DFT results

| Crystal | Space group | Case | Functional | Electron effective mass [m₀] |
|---|---|---|---|---|
| orthorhombic SeO$_{2}$ (selenious anhydride) | #26 | +2% (010) biaxial strain, out-of-plane dimension fixed | GAM | 1.30 |